Calculated properties

Calculations on the Heusler InPd₂Sc(100) surface in Fm3̄m (outermost layer 2 Pd, subsurface ScIn) with DFT (r2SCAN) yield a WF of 4.55 eV. Calculations on the (100) face of monoclinic Cr₂VTe₄ (chromium vanadium telluride) in C2/m (outermost layer half a plane of V, subsurface Te) with DFT (r2SCAN) yield a WF of 3.91 eV. Calculations on the Heusler AlHfPd₂(110) surface in Fm3̄m (outermost layer AlHfPd2, subsurface AlHfPd2) with DFT (r2SCAN) yield a WF of 4.15 eV. With DFT (r2SCAN), we obtain for the tetragonal intermetallic Mg₃HfRh₄(101) surface in P4/mmm (outermost layer half a plane of Rh, subsurface MgHf) a WF of 3.96 eV. With DFT (r2SCAN), we obtain for the (10-10) surface of D019 Fe3Sn in P63/mmc (ending in Sn over Fe) a WF of 4.52 eV. Calculations on the orthorhombic Ti₂Ge₃Si(110) surface in C222₁ (outermost layer half a plane of Ge, subsurface half a plane of Ge and 2 Ti) with DFT (r2SCAN) yield a WF of 4.30 eV. With DFT (r2SCAN), we obtain for the tetragonal intermetallic YZn₁₂(110) surface in I4/mmm (outermost layer half a plane of Zn, subsurface YZn₂) a WF of 4.10 eV. Calculations on the tetragonal intermetallic Sr₂NiPt₃Al₄(101) surface in P4̄m2 (outermost layer half a plane of Sr, subsurface PtAl) with DFT (r2SCAN) yield a WF of 2.58 eV. Calculations on the monoclinic Cu₂SiTe₃(111̄) surface in Cc (outermost layer 2 Te, subsurface CuSi) with r2SCAN+rVV10 yield a WF of 4.66 eV. With DFT (r2SCAN), we obtain for the monoclinic Ti₂GeSi(001) surface in P2₁/m (outermost layer Ge, subsurface Ti) a WF of 4.80 eV. Calculations on the (010) face of monoclinic U₂Mo₃Si₄ (uranium molybdenum silicide) in P2₁/c (outermost layer UMo, subsurface Si) with DFT (r2SCAN) yield a WF of 3.09 eV. Calculations on the (111) surface of Ca3AlO in Pm-3m (ending in O over Ca3Al) with DFT (r2SCAN) yield a WF of 3.43 eV. With r2SCAN+rVV10, we obtain for the (101) face of tetragonal BaSc₂Bi₂S (barium scandium bismuth sulfide) in P4/mmm (outermost layer half a plane of ScS, subsurface Bi) a WF of 3.56 eV. With DFT (r2SCAN), we obtain for the (110) surface of La3Sn in Pm-3m (ending in half a plane of LaSn over 2 La) a WF of 3.11 eV. With DFT (r2SCAN), we obtain for the rhombohedral intermetallic Ca₂Ni₇(0001) surface in R3̄m (outermost layer Ca, subsurface 3 Ni) a WF of 2.09 eV. With DFT (r2SCAN), we obtain for the double perovskite RhMgLa₂O₆(001) surface (outermost layer La₂O₂, subsurface 2 O) a WF of 2.91 eV. Calculations on the (100) surface of Nb3MoO8 in Cm (ending in O over Nb) with DFT (r2SCAN) yield a WF of 3.83 eV. With DFT (r2SCAN), we obtain for the cubic intermetallic TaV₄W(100) surface in F4̄3m (outermost layer 2 V, subsurface W) a WF of 3.48 eV. With DFT (r2SCAN), we obtain for the tetragonal intermetallic ErZn₁₂(110) surface in I4/mmm (outermost layer half a plane of Zn, subsurface ErZn₂) a WF of 4.16 eV. With r2SCAN+U, we obtain for the (001) face of tetragonal Ti₁₅TaO₃₂ (titanium tantalum oxide) in P4̄m2 (outermost layer 4 O, subsurface 4 Ti, 4 O, 4 O, 4 Ti, 4 O, 4 O and 4 Ti) a WF of 4.03 eV. With DFT (r2SCAN), we obtain for the (100) face of tetragonal Pd₅ZnP (palladium zinc phosphide) in P4/mmm (outermost layer half a plane of Pd₂Zn, subsurface Pd₃P) a WF of 4.55 eV. With DFT (r2SCAN), we obtain for the orthorhombic intermetallic La₂Rh₃Al₉(001) surface in Cmcm (outermost layer 2 Al, subsurface Al) a WF of 4.41 eV. Calculations on the (100) face of tetragonal TiCuSi₂ (titanium copper silicide) in P4/nmm (outermost layer TiCuSi₂, subsurface TiCuSi₂) with DFT (r2SCAN) yield a WF of 4.58 eV. Calculations on the (101) face of monoclinic Ti₂V₃C₄ (titanium vanadium carbide) in C2/m (outermost layer V, subsurface Ti₂VC₄) with DFT (r2SCAN) yield a WF of 4.07 eV.